When the transition state of nitrogen in-diffusion at the (110) surface of molybdenum (weakest-bound N_ads of 3 per cell (5.3 atoms nm⁻²), between its minimum-energy sites on the surface and in the first 2.15 Å below, coadsorbates staying on the surface) is calculated with rev-vdW-DF2, the z(N) − z(top atoms of clean surface) is -0.78 Å, the r(N–nearest Mo) is 1.92 Å, the nearest-neighbor N–N distance between this atom and the rest of the layer is 3.08 Å and the Bader net atomic charge Q(N) is -1.34 e.

We ran rev-vdW-DF2 on one N atom filling a single Rh vacancy 4.3 Å beneath the Al/Rh-terminated (110) facet of RhAl (N displaced from the lattice site after relaxation) and found that its z(N) − z(top atoms of clean surface) is -3.44 Å, its N displacement from the ideal lattice site is 1.25 Å, its r(N–nearest Al) is 1.97 Å, its r(N–nearest Rh) is 2.09 Å, its Bader net atomic charge Q(N) is -2.03 e and its largest atomic displacement in the host lattice is 0.38 Å.

We ran rev-vdW-DF2 on the transition state for N penetration into the Al-terminated RuAl(100) surface (1.4 N atoms per nm², between the lowest-energy site up to 2.15 Å below the surface and the lowest-energy site 2.15–4.3 Å below it) and found that its z(N) − z(top atoms of clean surface) is -1.72 Å, its r(N–nearest Al) is 1.79 Å, its r(N–nearest Ru) is 1.89 Å and its Bader net atomic charge Q(N) is -1.35 e.

We ran rev-vdW-DF2 on the transition state of nitrogen in-diffusion at the (111) surface of copper (2.0 N atoms per nm², between the lowest-energy site up to 2.15 Å below the surface and the lowest-energy site 2.15–4.3 Å below it) and found that its z(N) − z(top atoms of clean surface) is -1.94 Å, its r(N–nearest Cu) is 1.78 Å and its Bader net atomic charge Q(N) is -0.98 e.

We ran rev-vdW-DF2 on N in place of one Ti atom 2.2 Å below the TiN(100) surface (N displaced from the lattice site after relaxation) and found that its z(N) − z(top atoms of clean surface) is -0.50 Å, its N displacement from the ideal lattice site is 1.70 Å, its distance d(N–N) to the nearest N is 1.43 Å, its Bader net atomic charge Q(N) is -0.96 e and its largest atomic displacement in the host lattice is 0.93 Å.

We ran rev-vdW-DF2 on substitutional N at a top-layer Si site of the Si-terminated NiSi<sub>2</sub>(111) surface (N displaced from the lattice site after relaxation) and found that its z(N) − z(top atoms of clean surface) is -0.78 Å, its N displacement from the ideal lattice site is 0.94 Å, its r(N–nearest Si) is 1.82 Å, its r(N–nearest Ni) is 2.06 Å, its Bader net atomic charge Q(N) is -1.72 e and its largest atomic displacement in the host lattice is 0.63 Å.

We ran rev-vdW-DF2 on one N atom filling a single Sc vacancy 0.2 Å beneath the Al/Sc-terminated (111) facet of Al<sub>3</sub>Sc (N displaced from the lattice site after relaxation) (remark: run without spin, though it may be magnetic; metastable, as a structure with a displaced host atom lies lower) and found that its z(N) − z(top atoms of clean surface) is -1.27 Å, its N displacement from the ideal lattice site is 1.97 Å, its r(N–nearest Al) is 1.98 Å, its r(N–nearest Sc) is 2.21 Å, its Bader net atomic charge Q(N) is -2.50 e and its largest atomic displacement in the host lattice is 0.17 Å.

When N in place of one Ta atom 0.9 Å below the N-terminated ε-TaN(10-11) surface (N displaced from the lattice site after relaxation) is calculated with rev-vdW-DF2 (remark: metastable, as a structure with a displaced host atom lies over 1 eV lower), the z(N) − z(top atoms of clean surface) is -0.37 Å, the N displacement from the ideal lattice site is 1.90 Å, the distance d(N–N) to the nearest N is 1.47 Å, the Bader net atomic charge Q(N) is -0.81 e and the largest atomic displacement in the host lattice is 1.17 Å.

When one N atom filling a single Ti vacancy 3.1 Å beneath the Si/Ti-terminated (210) facet of TiSi (axes b < c < a, N relaxes off the site) is calculated with rev-vdW-DF2, the z(N) − z(top atoms of clean surface) is -2.09 Å, the N displacement from the ideal lattice site is 1.72 Å, the r(N–nearest Si) is 1.82 Å, the r(N–nearest Ti) is 1.94 Å, the Bader net atomic charge Q(N) is -1.68 e and the largest atomic displacement in the host lattice is 0.45 Å.

We ran rev-vdW-DF2 on N in place of one Si atom 5.1 Å below the Si-terminated C49-TiSi2(021) surface (axes a < c < b, N relaxes off the site) (remark: the real surface would probably be partly covered by its own adatoms) and found that its z(N) − z(top atoms of clean surface) is -4.29 Å, its N displacement from the ideal lattice site is 1.82 Å, its r(N–nearest Si) is 1.85 Å, its r(N–nearest Ti) is 1.95 Å, its Bader net atomic charge Q(N) is -1.90 e and its largest atomic displacement in the host lattice is 0.35 Å.

When N in place of one Pt atom 4.6 Å below the Pt(111) surface (N relaxes off the site) is calculated with rev-vdW-DF2, the z(N) − z(top atoms of clean surface) is -3.36 Å, the N displacement from the ideal lattice site is 1.22 Å, the r(N–nearest Pt) is 1.95 Å, the Bader net atomic charge Q(N) is -0.53 e and the largest atomic displacement in the host lattice is 0.09 Å.

When the transition state for diffusion of N into the Rh(111) surface (1.8 N atoms/nm², between its most stable site on the surface and that up to 2.15 Å deep) is calculated with rev-vdW-DF2, the z(N) − z(top atoms of clean surface) is -0.05 Å, the r(N–nearest Rh) is 1.84 Å and the Bader net atomic charge Q(N) is -0.77 e.